[HSE06, on the structure from r²SCAN+rVV10] chalcopyrite zinc germanium phosphide: electronic permittivity in HSE06 = 9.63; vs lab value: electronic permittivity 10.07 (chalcopyrite)
[PBEsol, for the best-conducting or the mean polarisation] Ti5Sn3O (P63/mcm), wavelength: 633, thickness: 10 (remark: above a zero of ε1 at 0.78 eV that is too damped to count): energy of the lowest plasmon for the best-conducting or the mean polarisation = 15.46 eV
[r2SCAN] double perovskite strontium yttrium tantalate: bulk modulus = 150 GPa
[HSE06] La6WO12 (R-3): calculated band gap = 4.56 eV
[PBEsol] D019 Fe3Sn: mean spin polarisation of a current that phonons alone scatter = 55 %, largest spin polarisation along any direction of a current that phonons alone scatter = 56 %, size of the mean spin polarisation of a current that phonons alone scatter = 55 %, phonon-limited resistivity at 300 K along the best direction = 13.19 μΩ cm
[r²SCAN+DMFT at 600 K with a fixed double counting] Fe3ZnC (R-3m): resistivity's change with a tenth of the assumed scattering rate = 20 %, paramagnet's power factor at 600 K by DMFT = 0.0 μW/(cm K²), paramagnet's electronic thermal conductivity at 600 K by DMFT = 8.9 W/(m K)
[Meep, on r²SCAN] Gd2AuBi4 (P-4m2): wire-grid extinction ratio at 193 nm = 13.3 dB, wire-grid transmittance at 193 nm = 27 %
[r²SCANh] CdWN2 (P63mc): volume = 11.8 Å³ per atom
[r²SCAN+U] Ni3O(OH)4 (Pnma): bulk modulus = 27 GPa
[r2SCAN] ThCu3 (P63/mmc): density = 9.83 g/cm³, energy above competing phases = 76 meV/atom, cohesive energy = 4.49 eV/atom, states at Fermi level = 0.48 per eV per atom
[AMSET without the carriers' screening of phonons (r²SCAN's bands fitted to HSE06's, with spin-orbit coupling)] Ag2MgGeSe4 (I-4): share of polar phonons in the pure crystal's scattering of electrons at 600 K = 94 %, ratio of the best axis's peak power factor with electrons at 600 K by AMSET to the worst axis's at that doping = 1.0, peak power factor with electrons at 600 K by AMSET along the best axis = 4.6 μW/(cm K²), conductivity with 10¹⁹ electrons per cm³ at 600 K by AMSET = 154 S/cm, mobility with 10¹⁹ electrons per cm³ at 600 K by AMSET = 96 cm²/(V s)
[r²SCAN+rVV10] In (indium) (Fm-3m), (1 0 0) facet: work function = 4.05 eV; vs lab value: In (tetragonal, In type, I4/mmm): work function 4.08 eV
[HSE06] Y3CoO6 (Cmc21), temperature: 300: share of the heat-carrying phonons' scattering that is by four-phonon collisions at 300 K by the Boltzmann equation in HSE06 = 5.0 %, free path beyond which half of the heat is carried at 300 K by the Boltzmann equation in HSE06 = 35.5 nm
[r2SCAN] Zr8Al (I4/mmm), (301) surface: work function = 4.18 eV
[r²SCAN+U] MgCrF6 (R-3): bulk modulus = 28 GPa
[BSE on r²SCAN] Ag2CdSiSeS3 (Pmn21), element: S: depth of the S K edge's first peak under the conduction band by the Bethe-Salpeter equation = -0.8 eV, linear dichroism of the S K edge = 0.27 Mb
[Boltzmann equation in the hybrid HSE06, with K's mass set to 1] KPt4O8 (C2/m), temperature: 300, mass of: K, mass: 1.0: mean width of the phonons, as a share of their frequency, at 300 K by the Boltzmann equation in HSE06, with one element's mass changed = 1.07 %, share of the lattice thermal conductivity that is tunnelling between modes at 300 K by the Boltzmann equation in HSE06, with one element's mass changed = 0.39 %, share of the heat-carrying phonons' scattering that is by four-phonon collisions at 300 K by the Boltzmann equation in HSE06, with one element's mass changed = 5.9 %, free path beyond which half of the heat is carried at 300 K by the Boltzmann equation in HSE06, with one element's mass changed = 183.7 nm
[HSE06] Ca3Pb2Ga2SiO12 (I41/acd): magnetic moment = 0.00 μB per atom
[r2SCAN] Ga2AlN3 (Cmc21), (100) surface: surface energy = 1.99 J/m²
[r2SCAN] B20 PtAl (P213): root-mean-square Fermi velocity = 5.84 10⁵ m/s, plasma frequency along a = 2.91 eV, plasma frequency along b = 2.91 eV, plasma frequency along c = 2.91 eV
[r2SCAN] L12 TiIr3 (Pm-3m): ratio of the second-greatest to the greatest of the three principal plasma energies = 1, share of sunlight that a flat surface absorbs = 37 %, transmittance of daylight through a film 10 nm thick = 9 %, plasmonic quality −ε1/ε2 at 633 nm = 0.00, reflectance at 633 nm = 58 %, contrast of the reflectance between polarisations at 633 nm = 0 points
[r2SCAN] (1 1 2)-oriented VFe2AlB4 surface (Pmmm): surface energy = 2.45 J/m²
[r2SCAN] MgSbF5 (C2/c): density = 4.02 g/cm³, energy above competing phases = 70 meV/atom, cohesive energy = 4.23 eV/atom
[HSE06, on the structure from r²SCAN, of the electrons alone, at long wavelengths] RbCuO2 (Cmcm): refractive index in HSE06 = 1.853, birefringence in HSE06 = 0.848